DFT results

Within HSE06@PBE, K2Hg3Ge2Se8 [C2] (on the lattice of K2Hg3Ge2S8) is found to have a calculated VBM–CBM gap of 1.51 eV.

WZ indium phosphide was studied in GGA-PBEsol, where its lowest q = 0 optical phonon frequency ν_opt (minus sign if imaginary) equals 50.94 cm^-1.

Within LDA, GeHf5N8 [I-4] is found to have a conduction-band effective mass of 3.89 mₑ.

Within MACE-MPA-0 (machine-learned potential), Pb7S2Se5 [R-3m] (remark: without LO-TO splitting) is found to have a highest optical phonon frequency at Γ of 240 cm^-1.

MnFeP2 [Cm] was studied in AM05 (remark: doubtful: it includes the strain energy of another functional's geometry), where its ΔH_f equals -0.74 eV/atom.

Within r²SCAN+D3(BJ), Al4TeSeS2 [P3m1] (at 6 GPa) is found to have a directionally averaged hole effective mass (harmonic mean) of 0.301 mₑ.

BC2As [Pmm2] was studied in GGA-PBEsol, where its density equals 4.962 g/cm^3, its mean distance to the closest neighbouring atom equals 1.751 Å, its lattice parameter a equals 2.930 Å, its b-axis lattice constant equals 2.941 Å, its c equals 4.263 Å and its average As-site bond length (4 nearest neighbors) equals 1.952 Å.

ice VIII (water) (-0.5% biaxial strain in the (001) plane) was studied in GW (G₀W₀@PBE), where its calculated VBM–CBM gap equals 8.64 eV. In experiments on unstrained H2O (ice, P63/mmc), the optical gap is 7.4 eV (ultraviolet absorption edge).